| formula | symmetry | system | functional | result |
|---|---|---|---|---|
| ordered Si0.5Ge2.5N4 | No. 6 | (001) biaxial strain, ε = +1.5% | PET-MAD-S 1.6+D3(BJ) (machine-learned potential) | elastic strain energy 6.110 meV/atom; mean in-plane stress σ_∥ (positive = tensile) 5.443 GPa |
| ordered In0.5Ga0.5As0.75Sb0.25 | No. 160 | [0001] axis strained by +1.5%, remaining dimensions unchanged | GFN1-xTB (tight binding) | elastic strain energy 1.948 meV/atom; uniaxial stress (tension positive) 1.528 GPa |
| ordered Cu3Sn0.5Si0.25Ge0.25 | No. 42 | (010) biaxial strain, ε = -3% | MACE-MPA-0 (machine-learned potential) | elastic strain energy 8.373 meV/atom; mean in-plane stress σ_∥ (positive = tensile) -2.881 GPa |
| ordered ZnSn0.5Ge0.5O3 | No. 146 | (0001) biaxial strain, ε = -0.75% | rigid-ion Morse (force field) | elastic strain energy 1.447 meV/atom; mean in-plane stress σ_∥ (positive = tensile) -3.055 GPa |
| AuLi2AsTe4 | No. 111 | (110) biaxial strain, ε = -2.4% | SevenNet-0 (machine-learned potential) | elastic strain energy 1.879 meV/atom; mean in-plane stress σ_∥ (positive = tensile) -0.421 GPa |
| ordered Ge0.875Si0.125 | No. 156 | biaxially strained by +3% in the (0001) plane, cell otherwise fixed | r2SCAN meta-GGA | elastic strain energy 22.78 meV/atom; mean in-plane stress σ_∥ (positive = tensile) 5.052 GPa |
| ScAlO3 | No. 155 | (10-10) biaxial strain, ε = -1.5% | PET-OMAD-S (machine-learned potential) | elastic strain energy 4.964 meV/atom; mean in-plane stress σ_∥ (positive = tensile) -5.408 GPa |
| ordered Sn0.2Si0.8 | No. 8 | biaxially strained by +1% in the (010) plane, cell otherwise fixed | MACE-MPA-0 (machine-learned potential) | elastic strain energy 2.574 meV/atom; mean in-plane stress σ_∥ (positive = tensile) 1.759 GPa |
| ordered Sn0.5Ge0.5Te | No. 12 | (100) biaxial strain, ε = -1.5% | r2SCAN meta-GGA | elastic strain energy 2.834 meV/atom; mean in-plane stress σ_∥ (positive = tensile) -1.001 GPa |
| filled skutterudite LaRu4P12 | - | (001) biaxial strain, ε = -0.5% | PET-MAD-S 1.6 (machine-learned potential) | elastic strain energy 0.711 meV/atom; mean in-plane stress σ_∥ (positive = tensile) -1.518 GPa |
| BaZnOSe | No. 6 | (001) biaxial strain, ε = -1.5% | DFT (PBE) | elastic strain energy 2.049 meV/atom; mean in-plane stress σ_∥ (positive = tensile) -0.958 GPa |
| ordered Hf0.5Zr0.5TeSe | - | two-dimensional structure, both in-plane lattice constants changed by -0.8% | DFT (PBE) | elastic strain energy 1.269 meV/atom; average in-plane stress σ_2D (+ tensile, − compressive) -0.577 N/m |